Q: What does r2SCAN+rVV10 give for the reaction Ru(tmm)(CO)3 → Ru(tmm)(CO)2* + CO* (Ru(tmm)(CO)3 = tricarbonyl(trimethylenemethane)ruthenium) at a full inhibitor layer of p-toluidine (bound by toluidine → C7H8N* + ½ H2; 5.6 per nm²) on bare TiN(100) surface (supercell area of 1.78 nm²) (remark: not checked against measurements; a surface atom is drawn up, over an unknown barrier; from a constrained structure, not a true saddle; its electronic state is in doubt)?
A: The transition-state energy referenced to the reactants at infinite separation is 6.13 eV, the Ea from the adsorbed state is 6.51 eV and the change in transition-state energy due to the inhibitor (inhibited − uninhibited, most favorable site on each) is 6.90 eV.

Task: estimate the rev-vdW-DF2//r2SCAN+rVV10 result for the reaction HfCp(NMe2)3 → C11H22HfN3* + H* (by C-H scission; HfCp(NMe2)3 = (cyclopentadienyl)tris(dimethylamido)hafnium) at a full inhibitor layer of butanethiol (bound by BuSH → C4H9S* + ½ H2; 6.1 per nm²), less one molecule per cell, on bare tungsten(110) (supercell area of 1.48 nm²) (remark: not checked against measurements; from a constrained structure, not a true saddle; the reference layer relaxed to a lower form).
Answer: transition-state energy referenced to the reactants at infinite separation 4.88 eV, Ea from the adsorbed state 5.43 eV and change in transition-state energy due to the inhibitor (inhibited − uninhibited, most favorable site on each) 7.55 eV